First-principles data

MACE-MPA-0 (machine-learned potential) predicts that monoclinic Y3ScAl2In2N8 (space group P2/m) (remark: doubtful: the cell and its end members may not have kept one structure) has an energy of mixing from Y3Sc3In2N8 and Y3Al3In2N8 in the P2/m structure of 26.98 meV/atom.